DFT results

Task: estimate the HSE06 result for the B–Sc complex (B_Al–Sc_Al) in w-aluminum nitride (charge +1, spin 1/2, about Cs symmetry, nucleus: Sc with 4 N at 2.03 to 2.12 Å, part of the defect, 3.01 Å from the atom with the most spin) (remark: not checked against measurements).
Answer: quadrupole coupling eQVzz/h of ⁴⁵Sc -11.6 MHz and field-gradient asymmetry η 0.42

Task: estimate the r²SCAN on HSE06 geometries result for Sc substituting for Hf in o-hafnium oxide (Pca21, #29) (charge 0, spin 1/2, about C1 symmetry, nucleus: Sc with 7 O at 2.11 to 2.31 Å, part of the defect, 2.16 Å from the atom with the most spin) (remark: not checked against measurements; a lower, rearranged state exists; the electron may be partly the host's own).
Answer: quadrupole coupling eQVzz/h of ⁴⁵Sc 8.97 MHz